Calculated properties

Within DD-PBE0 on HSE06 geometries, the Zr(La)–N(O) pair in hexagonal La₂O₃ in #164 (charge +3, spin 1/2, on the O site with 4 La at a mean 2.39 Å, about C1 symmetry, nucleus: La with 6 O at 2.33 to 2.74 Å and 1 N at 2.57 Å, 2.57 Å from the atom with the most spin) (remark: the isotropic part lacks core polarization) is found to have an isotropic part of the ¹³⁹La hyperfine tensor of -9.35 MHz and an anisotropic ¹³⁹La hyperfine coupling constant b (A∥ = a + 2b) of 1.55 MHz.